Calculated properties

With PBEsol ΔSCF on r2SCAN+rVV10 geometries, we obtain for an N atom (in C8H25N4Zr; bonded to 2 C and Zr; one of 3 alike) of reacted Zr(NMe2)4 (turned into C8H25N4Zr (with H from the slab, on O)) on silanol-terminated α-quartz SiO2(0001) slab (geminal SiOH: 9.7 nm⁻²) (θ = 0.70 nm⁻²) (remark: not checked against measurements; other products may be lower) a core-level N 1s binding-energy shift (relative to N bonded to 2 C and Zr in gaseous Zr(NMe2)4) of -0.25 eV.

Calculations on F on O's site in amorphous InGaZnO4 of low density (4.75 g/cm³) (at an O site originally bonded to Ga at 1.83 Å, Zn at 2.00 Å, In at 2.06 Å) with HSE06 (relaxed in HSE06) (remark: a learned potential made the glass; not checked against measurements; one site in one model) yield a reaction energy of filling the O vacancy (negative if favourable) (from ½F2, charge 0 when empty and +1 when filled, Fermi level at the conduction band minimum) of -3.95 eV and a reaction energy of filling the O vacancy (negative if favourable) (from ½F2, charge +2 when empty and +1 when filled, Fermi level at the conduction band minimum) of -4.81 eV.

With r2SCAN+rVV10, we obtain for the ligand transfer O* + CF4 → O-CF3* + F*, which hands F to a top Hf atom (originally bonded to 6 O) on clean monoclinic HfO2(-111) surface (1.31 nm² surface cell) (remark: not checked against measurements; the ligand ends on another atom) a reaction energy (from the separated reactants to the product, at the best site found) of -2.68 eV.

With HISS, we obtain for the V_Si–N_Si complex in Si (total spin moment of 0 μB in the +1 charge state and 1 μB in the 0 charge state) (remark: such values missed their lab check) an emission width at 0 K (hole capture at charge 0) of 0.08 eV.

Calculations on an In atom (bonded to 6 O; 3.63 Å from the defect) at an O vacancy holding two H (charge 0; as two H on metals; the missing O was bonded to 4 In; nearest metals In at 2.2 Å, In at 2.2 Å, In at 2.2 Å, In at 2.3 Å and In at 3.7 Å) in amorphous multicomponent oxide with In, Ga and Zn cations in a mole ratio of 4:1:1 with LAK on r2SCAN geometries (remark: such values missed their lab check, which had only other elements; a learned potential made the glass; includes a lasting rearrangement of the glass) yield a quadrupole coupling C_Q of ¹¹⁵In of -181 MHz.

With one-shot HSE06 on r2SCAN+rVV10 orbitals and geometries, we obtain for an m-Hf0.5Zr0.5O2 (001) slab in vacuum (P21/c, 6 cation layers) (alternating Hf and Zr planes, 2×1 supercell, clean surfaces) (remark: not checked against measurements; the k-mesh can miss a band edge) an ionisation energy (face with the higher vacuum level) of 8.58 eV, an ionisation energy (face with the lower vacuum level) of 8.10 eV, an electron affinity (face with the higher vacuum level) of 3.27 eV, an electron affinity (face with the lower vacuum level) of 2.80 eV and a calculated band gap (counting any surface states) of 5.3 eV.

With r2SCAN+rVV10, we obtain for single Sc atom on freestanding graphene with a V3 defect (at the transition state for crossing the sheet) a distance from the sheet's mid-plane of 0.00 Å, a Bader charge of Sc of 1.77 e, a shortest Sc-C distance of 2.07 Å and a deformation energy of the sheet of 1.74 eV.

Calculations on a Zn atom (bonded to 4 O at 1.90 to 2.08 Å) in amorphous multicomponent oxide with In, Ga and Zn cations in a mole ratio of 1:3:6 (melt-quench model no. 3, without defects) with r2SCAN with semicore states (remark: such values missed their lab check; a learned potential made the glass) yield a quadrupole coupling C_Q of ⁶⁷Zn of -15.6 MHz.

Calculations on breakdown of CCHCHC(C)CHC already adsorbed on ruthenium (0001) into CCHCHCCHC* and adsorbed C with rev-vdW-DF2 yield a C-C distance in the transition state (breaking bond) of 2.16 Å, a magnitude of the transition state's imaginary frequency (rigid slab) of 144 cm-1, a net Bader charge on the adsorbate in the transition state of -1.55 e and a zero-point correction to the forward barrier of -0.04 eV.

With r2SCAN, we obtain for Nb (space group Im-3m) (in shear on (110) along [1-11], other stresses relaxed) a volume change (at 1.4% shear strain) of 0.0 %.

Calculations on the B_i defect in cubic Co (space group #225) (ferromagnetic phase, B at its ground-state site, 6 Co in its first shell) with RPBE yield a vibrational energy ħω of B in the fixed host (lowest of three modes) of 77 meV, a vibrational energy ħω of B in the fixed host (middle of three modes) of 77 meV and a vibrational energy ħω of B in the fixed host (highest of three modes) of 77 meV.

With rev-vdW-DF2 on r2SCAN+rVV10 geometries, we obtain for a single W adatom on free-standing monolayer h-BN containing a B monovacancy with its 3 edge atoms substituted by O (remark: the same calculation in r2SCAN+rVV10 missed its lab check; a lower state that displaces an atom of the sheet isn't counted) a binding energy (at its deepest site, against the free atom, positive if bound) of 0.33 eV and an energy relative to an adatom on the pristine sheet (at its deepest site) of 0.02 eV.

With r2SCAN with HSE06 band edges, we obtain for the Li_Mg defect in tetragonal F2Mg (under the most favourable growth conditions for the dopant, Δμ_Li = -5.26 eV and Δμ_Mg = -9.34 eV relative to the elemental phases) (remark: not checked against measurements) a formation energy with Fermi level at valence band top (charge -1) of 3.80 eV and a formation energy with Fermi level in mid gap of -0.94 eV.

With rev-vdW-DF2, we obtain for the reaction MoCp(CO)2* → Mo(CO)2* + (Cp)* on Mo(110) precovered with 11.4 O per nm² (surface cell area 1.75 nm²) (remark: this method puts whole depositions too far uphill; the layer rearranges into a higher form than its reference, and a lower one may exist; the layer has a lower arrangement that the search missed) a reaction energy (each species adsorbed separately) of 1.81 eV.

Calculations on the gas-phase reaction Si(NEt2)(OMe)3 → Si(OMe)3 + NEt2 with a collision-limit estimate on ωB97M(2)//PBE0-D3(BJ) (remark: not checked against measurements) yield a log10 of an upper bound on the high-pressure rate constant in s⁻¹ (200 °C) of -27.0, a log10 of an upper bound on the high-pressure rate constant in s⁻¹ (300 °C) of -18.7 and a log10 of an upper bound on the high-pressure rate constant in s⁻¹ (400 °C) of -12.9.

Calculations on the reaction Ni(dmap)2* → Ni(CH3N(CH3)CHCH(CH3)O)(dmap)* + H* on Ni/Si-terminated NiSi(111) precovered with 2.6 Si per nm² (1.54 nm² cell, dmap: 1-dimethylamino-2-propoxide) with RPBE//rev-vdW-DF2 yield an activation barrier from the adsorbed reactant of 2.41 eV and an energy of the transition state relative to the gas-phase reactant of 2.11 eV.

With B3LYP-D4/C-PCM, we obtain for the reaction of H3PO4 with In(OH)2(H2O)–OIn(OH)2(H2O) (model compound for In2O3) that cleaves the In–O linkage in aqueous solution (plus 3 explicit H2O, etchant conc. 1 M, route beginning with attachment of the incoming group to the metal) (remark: this method missed its lab check; the metal has fewer neighbors than in many solids, so may react far more easily than its film; the metal may hold too few waters; ωB97M-V's barriers on metals are below measured ones; forms with a further bridge, which can be much lower, were left out) a Gibbs energy rise at 25 °C (between the two points that set ωB97M-V's barrier) of 31.5 kJ/mol.

With r2SCAN, we obtain for Rh(Zn) Σ11 (113)/[1-10] symmetric tilt grain boundary, fcc Rh host with Zn at the boundary (one impurity atom per 0.84 nm²) (remark: not checked against measurements) a free-surface segregation energy from a substitutional site in bulk Rh (negative if bound) (solute at its most stable site on either fracture surface) of -0.68 eV.

With PBEsol, we obtain for polar orthorhombic (Pca21) Hf0.5Zr0.5O2 with Ca on 3.12% of the cation sites and compensating vacancies on 1.56% of the O sites ((111) film at -3% biaxial strain, one quasi-random Zr16Hf15CaO63 cell, single domain, axis 1 the long one and 3 along the polarization as counted from fluorite) (remark: not checked against measurements) an elastic constant C44 of 81 GPa, an elastic constant C55 of 82 GPa and an elastic constant C66 of 117 GPa.

With r2SCAN-D4/SMD//B3LYP-D4, we obtain for the aqueous cleavage of the P-O bond of PO(OH)2-OPO(OH)2 (a cluster model of phosphosilicate glass) by water (3 further explicit waters, in pure water, an alternative to the lowest path found, dissociative path) (remark: this method missed its lab check; rough, as a constrained structure stands in for a saddle) a Gibbs energy barrier at 25 °C (largest rise from the reactants or any minimum reached first) of 118.8 kJ/mol.

Calculations on a Ga atom (neighbours O at 1.83, 1.87, 1.87 and 1.88 Å; nearest metal Ga at 3.01 Å; 4.72 Å from the defect) at an O vacancy (charge +1; the missing O was bonded to 1 In and 2 Ga; nearest metals In at 2.0 Å, Ga at 2.0 Å, Ga at 3.1 Å, Ga at 3.1 Å and Ga at 3.5 Å) in amorphous indium-gallium oxide (1:5 In:Ga) with HSE06 on r2SCAN geometries (remark: a learned potential made the glass; this form is never the stable one in HSE06) yield a net s spin on the atom (in its PAW sphere) of 0.007 electrons, a net p spin on the atom (in its PAW sphere) of 0.006 electrons and a net d spin on the atom (in its PAW sphere) of 0.001 electrons.

With rev-vdW-DF2//r2SCAN+rVV10, we obtain for HNEtMe adsorbed on Si0.5Ge0.5(100)-(2×1), with one H on each dimer atom (adsorbed without dissociation, 0.82/nm²) (remark: not checked against measurements; one random arrangement of the alloy) an adsorption energy (negative if bound) of -0.34 eV.

With HSE06-D3(BJ)//r2SCAN+rVV10, we obtain for the reaction C5HF6O2* + H2 → Hhfac + H* at a full inhibitor layer of hexafluoroacetylacetone (enol) (bound by Hhfac + OH* → C5HO2F6* + H2O; 2.7 per nm²) on a-Al2O3 with a surface OH coverage of 7.2 per nm² (1.11 nm² supercell) (remark: r2SCAN+rVV10 missed its lab check on layers' densities and losses; one patch of a glass that a learned potential made; the slab has a lower form) a transition-state energy (relative to the separated reactants) of 1.59 eV, a largest barrier from a minimum on the path itself of 1.43 eV, a reaction energy (from the separated reactants to the adsorbed products) of 1.51 eV, a reaction energy (from the separated reactants to the separated products) of 1.80 eV and a desorption energy of the gaseous product of 0.29 eV.

With optB88-vdW//rev-vdW-DF2, we obtain for cleavage of SiCl2CH3* into CH3* and SiCl2* on MnP-type RhSi(011) terminated by Si (axis convention b < a < c) (remark: the same calculation in rev-vdW-DF2 missed its lab check) an activation barrier from the adsorbed reactant of 0.92 eV.

Calculations on TiO2 (anatase) with mixed substitutional and interstitial Sc doping (3 in place of Ti and 1 interstitial per 16 f.u.) (energetically preferred among sampled configurations, mechanically free, P1 structure, axes a ≤ b of the anatase parent cell) with LDA (remark: not checked against measurements) yield a lattice constant a of 3.801 Å, a lattice constant b of 3.869 Å, a lattice constant c of 9.475 Å, a volume per formula unit of 34.83 Å³ and a largest deviation of a cell angle from 90° of 0.1 degrees.

Calculations on antipolar orthorhombic (Pbca) HfO2 with Ga on 12.5% of the cation sites and Ta on 12.5% of the cation sites (stress-free, one quasi-random Hf24Ga4Ta4O64 cell) with r2SCAN+rVV10 yield an effective coordination number of O of 3.4 and a mean bond length of O of 2.105 Å.

Calculations on the gas-phase ion-pair formation e⁻ + Nb(NMe2)3 → Nb(NMe2)2⁺ + NMe2⁻ + e⁻ with r2SCAN-D4//ωB97X-D3(BJ) (remark: not checked against measurements) yield a thermochemical threshold energy at 0 K of 8.31 eV.

Calculations on the reaction MoOF4 → MoOF3* + F* on bare TiN(100) slab (A = 1.16 nm², P = 10 Pa) with transition-state theory on rev-vdW-DF2//r2SCAN+rVV10 (remark: this method missed its lab check on sticking probabilities) yield a Arrhenius activation energy of the reaction from the adsorbed state (250 °C) of 0.91 eV, a log10 of the rate constant of the reaction from the adsorbed state in s⁻¹ (250 °C) of 3.7, a log10 of the reverse rate constant in s⁻¹ (250 °C) of 0.3 and a log10 of the forward rate per site in s⁻¹, ignoring the reverse reaction (250 °C) of 3.6.

With r2SCAN+rVV10, we obtain for polar Pca2₁ ZrO2 with cation-site Y and anion-site F fractions of 6.25% and 3.12% respectively (zero stress, single Zr30Y2O62F2 SQS, homogeneous polarization switching via Pbcm, O ions crossing the cation planes) (remark: not checked against measurements) a switching barrier of 126.0 meV per formula unit, an energy of the reversed state relative to the start, with the dopants left in place of 0.0 meV per formula unit and a spontaneous polarization (half the charge switched along c) of 64.6 μC/cm².

With BEEF-vdW on rev-vdW-DF2 geometries, we obtain for an ordered monolayer of the amine C6H7N (R-NH2 → RNH2*, R = phenyl) on TiO2(101) (anatase, clean surface) (remark: this kind of calculation missed its lab check) a packing density with the lowest energy per molecule (out of 2.58, 3.45 and 5.17) of 2.58 molecules/nm².

Calculations on the reactant complex of the gas-phase reaction Al(CH3CH(CH3)O)(CH3)2 + Si(NH2)4 → Al(CH3CH(CH3)O)(CH3)(NH2) + Si(CH3)(NH2)3 (singlet; second reactant: a molecular model of an amino group; surface modeled: silicon nitride) with r2SCAN-D4//ωB97X-D3(BJ) (remark: not checked against measurements) yield an enthalpy at 298 K relative to the separated reactants of -119.8 kJ/mol.

Calculations on the gas-phase reaction Mo(Me-amd)3 + H2 → MoH(Me-amd)2 + HMe-amd (Me-amd: N,N'-dimethylacetamidinato) with transition-state theory on PBE0-D3(BJ) (remark: not checked against measurements; oxidative addition wasn't searched) yield a log10 of the rate per molecule in s⁻¹ under 100 Pa of the co-reactant (200 °C) of -12.8, a log10 of the rate per molecule in s⁻¹ under 100 Pa of the co-reactant (300 °C) of -10.0 and a log10 of the rate per molecule in s⁻¹ under 100 Pa of the co-reactant (400 °C) of -8.0.